We ran a collision-limit estimate on PBE0-D3(BJ) on the gas-phase reaction AlH2(SH) → AlH2 + SH (remark: not checked against measurements) and found that its log10 of an upper bound on the high-pressure rate constant in s⁻¹ at 200 °C is -26.2, its log10 of an upper bound on the high-pressure rate constant in s⁻¹ at 300 °C is -18.7 and its log10 of an upper bound on the high-pressure rate constant in s⁻¹ at 400 °C is -13.4.
When the gas-phase reaction SnF(OH)3 → SnF(OH)2 + OH is calculated with a collision-limit estimate on r²SCAN-D4//PBE0-D3(BJ) (remark: not checked against measurements), the log10 of an upper bound on the high-pressure rate constant in s⁻¹ at 200 °C is -20.5, the log10 of an upper bound on the high-pressure rate constant in s⁻¹ at 300 °C is -13.9 and the log10 of an upper bound on the high-pressure rate constant in s⁻¹ at 400 °C is -9.2.
When the gas-phase reaction RhCp(C2Me2)(CO) → RhCp(C2Me2) + CO (C2Me2: 2-butyne) is calculated with a collision-limit estimate on ωB97M(2)//PBE0-D3(BJ) (remark: not checked against measurements), the log10 of an upper bound on the high-pressure rate constant in s⁻¹ at 200 °C is 4.5, the log10 of an upper bound on the high-pressure rate constant in s⁻¹ at 300 °C is 6.7 and the log10 of an upper bound on the high-pressure rate constant in s⁻¹ at 400 °C is 8.3.
We ran a collision-limit estimate on ωB97M(2)//PBE0-D3(BJ) on the gas-phase reaction VBr4 → VBr3 + Br (remark: not checked against measurements; the program warned about an electronic state) and found that its log10 of an upper bound on the high-pressure rate constant in s⁻¹ at 200 °C is -12.6, its log10 of an upper bound on the high-pressure rate constant in s⁻¹ at 300 °C is -7.4 and its log10 of an upper bound on the high-pressure rate constant in s⁻¹ at 400 °C is -3.7.
When the gas-phase reaction AuMe(NCMe) → AuMe + MeCN (NCMe: acetonitrile) is calculated with a collision-limit estimate on ωB97M(2)//PBE0-D3(BJ) (remark: not checked against measurements), the log10 of an upper bound on the high-pressure rate constant in s⁻¹ at 200 °C is 4.6, the log10 of an upper bound on the high-pressure rate constant in s⁻¹ at 300 °C is 6.8 and the log10 of an upper bound on the high-pressure rate constant in s⁻¹ at 400 °C is 8.3.
We ran a collision-limit estimate on r²SCAN-D4//PBE0-D3(BJ) on the gas-phase reaction CrO2Br2 → CrO2Br + Br (remark: not checked against measurements) and found that its log10 of an upper bound on the high-pressure rate constant in s⁻¹ at 200 °C is -13.0, its log10 of an upper bound on the high-pressure rate constant in s⁻¹ at 300 °C is -7.8 and its log10 of an upper bound on the high-pressure rate constant in s⁻¹ at 400 °C is -4.1.
We ran a collision-limit estimate on PBE0-D3(BJ) on the gas-phase reaction SiHMe3 → SiHMe2 + Me (remark: not checked against measurements) and found that its log10 of an upper bound on the high-pressure rate constant in s⁻¹ at 200 °C is -21.7, its log10 of an upper bound on the high-pressure rate constant in s⁻¹ at 300 °C is -14.6 and its log10 of an upper bound on the high-pressure rate constant in s⁻¹ at 400 °C is -9.7.
When the gas-phase reaction SnCl3I → SnCl3 + I is calculated with a collision-limit estimate on r²SCAN-D4//PBE0-D3(BJ) (remark: not checked against measurements), the log10 of an upper bound on the high-pressure rate constant in s⁻¹ at 200 °C is -8.0, the log10 of an upper bound on the high-pressure rate constant in s⁻¹ at 300 °C is -3.6 and the log10 of an upper bound on the high-pressure rate constant in s⁻¹ at 400 °C is -0.6.
When the gas-phase reaction InCp → In + Cp is calculated with a collision-limit estimate on ωB97M-V//PBE0-D3(BJ) (remark: not checked against measurements; spin-orbit coupling is treated only roughly), the log10 of an upper bound on the high-pressure rate constant in s⁻¹ at 200 °C is -16.6, the log10 of an upper bound on the high-pressure rate constant in s⁻¹ at 300 °C is -10.7 and the log10 of an upper bound on the high-pressure rate constant in s⁻¹ at 400 °C is -6.6.
When the gas-phase reaction AlCl2(Me-amd) → AlCl2 + Me-amd (Me-amd: N,N'-dimethylacetamidinato) is calculated with a collision-limit estimate on CCSD(T)//PBE0-D3(BJ) (remark: not checked against measurements; the program warned about an electronic state), the log10 of an upper bound on the high-pressure rate constant in s⁻¹ at 200 °C is -39.4, the log10 of an upper bound on the high-pressure rate constant in s⁻¹ at 300 °C is -29.1 and the log10 of an upper bound on the high-pressure rate constant in s⁻¹ at 400 °C is -21.8.
When the gas-phase reaction IrCp(CO)(NMe3) → IrCp(CO) + NMe3 is calculated with a collision-limit estimate on r²SCAN-D4//PBE0-D3(BJ) (remark: not checked against measurements; a ground state's spin is unsure), the log10 of an upper bound on the high-pressure rate constant in s⁻¹ at 200 °C is 3.3, the log10 of an upper bound on the high-pressure rate constant in s⁻¹ at 300 °C is 6.1 and the log10 of an upper bound on the high-pressure rate constant in s⁻¹ at 400 °C is 8.1.
We ran a collision-limit estimate on ωB97M(2)//PBE0-D3(BJ) on the gas-phase reaction GeMe2(OH)2 → GeMe2(OH) + OH (remark: not checked against measurements) and found that its log10 of an upper bound on the high-pressure rate constant in s⁻¹ at 200 °C is -31.9, its log10 of an upper bound on the high-pressure rate constant in s⁻¹ at 300 °C is -23.1 and its log10 of an upper bound on the high-pressure rate constant in s⁻¹ at 400 °C is -17.0.